crystal & space group & case & functional & remark & energy of substitution [eV] \\
\hline
chalcopyrite ZnSnAs2 & I-42d & Se substituting for Zn, 1 in 10 & r2SCAN+rVV10 & doubtful: it includes the strain energy of another functional's geometry & 2.5 \\
C2 Cr1 Mo1 & No. 164 & substitutional vanadium on the Cr site (site 1 of 2), sublattice concentration 1/8 & DFT-PBEsol & - & -0.5 \\
ordered In$_{0.5}$Ga$_{0.5}$As$_{0.5}$Sb$_{0.5}$ & No. 31 & substitutional Pb on the Ga site (PbGa), sublattice concentration 1/8 & vdW-DF2 & - & 0.8 \\
Ir3 Si1 & No. 140 & substitutional In on the Ir site (InIr) (13-fold site), sublattice concentration 1/24 & PET-MAD-S 1.6 (machine-learned potential) & - & 1.2 \\
A15 trimolybdenum silicide & - & substitutional Pb on the Si site (PbSi), sublattice concentration 1/8 & PET-OMat-S (machine-learned potential) & - & 3.4 \\
Cu1 S4 Zr2 & No. 141 & substitutional Cd on the Cu site (CdCu), sublattice concentration 1/4 & optPBE-vdW & - & 0.5 \\
Hf1 Sn1 Te4 & No. 156 & substitutional Al on the Sn site (AlSn), sublattice concentration 1/4 & r2SCAN+rVV10 & doubtful: it includes the strain energy of another functional's geometry & -0.5 \\
S8 Sn1 Ti2 Zr1 & No. 10 & substitutional Sb on the Sn site (SbSn), sublattice concentration 1/4 & HSE06+D3(BJ) & doubtful: it includes the strain energy of another functional's geometry & 0.9 \\
Ge1 Ni3 Pt1 Si3 & No. 146 & substitutional Al on the Ge site (AlGe), sublattice concentration 1/4 & SG4 & doubtful: it includes the strain energy of another functional's geometry & -1.3 \\
AlAs (aluminum arsenide) & No. 136 & substitutional Sn on the As site (SnAs), sublattice concentration 1/16 & optB88-vdW & doubtful: it includes the strain energy of another functional's geometry & 2.3 \\
ordered Ga$_{0.75}$Al$_{0.25}$As$_{0.75}$Sb$_{0.25}$ & No. 160 & substitutional P on the As site (PAs) (site 2 of 3), sublattice concentration 1/12 & DFT-HSE06 & doubtful: it includes the strain energy of another functional's geometry & 0.1 \\
CdAs$_2$ (cadmium diarsenide) & No. 98 & substitutional Zn on the Cd site (ZnCd), sublattice concentration 1/8 & DFT-HSE06 & doubtful: it includes the strain energy of another functional's geometry & 0.0 \\
Nb1 O6 Pb2 Ti1 & No. 123 & substitutional Zr on the Ti site (ZrTi), sublattice concentration 1/4 & rev-vdW-DF2 & doubtful: it includes the strain energy of another functional's geometry & -0.5 \\
As1 Cu3 Se4 & No. 121 & substitutional Be on the Cu site (BeCu) (site 1 of 2), sublattice concentration 1/12 & DFT-r2SCAN & - & -0.7 \\
Fe5Si & P4/mmm & Pb substituting for Si, 1 in 4 & DFT (LDA) & doubtful: it includes the strain energy of another functional's geometry & 4.4 \\
F5 Rb2 Ti1 & No. 123 & substitutional Br on the F site (BrF) (2-fold site), sublattice concentration 1/20 & GAM & doubtful: it includes the strain energy of another functional's geometry & 3.5 \\